Simulation summary

Crystal & Case & Functional & Remark & Infrared intensity (per cell, field normal to the surface) [km/mol] \\
\hline
amorphous SiO$_2$ surface carrying 4.1 × 10¹⁴ OH/cm² & band of the O-H stretch of hydrogen-bonded OH bonded to Si (the lower in wavenumber of 2 such; one mode per cell) at the reacting site before the step O-H* + SiMe2(NMe2)2 → O-SiMe(NMe2)2* + CH4, 1.5 nm² cell & r2SCAN+rVV10 & not checked against measurements; one small patch, and a learned potential made the glass & 0.1 \\
otherwise H-terminated Si(110) & band of the bend of SiH bonded to three Si (6 modes per cell) at the reacting site before the step Cl* + H* → HCl(g) (at two bonded surface atoms (Si-Cl and Si-H)), 1.3 nm² cell & r2SCAN+rVV10 & not checked against measurements; this method's intensities are noisy on Si and Ge, and weak ones by twofold or more & 4.0 \\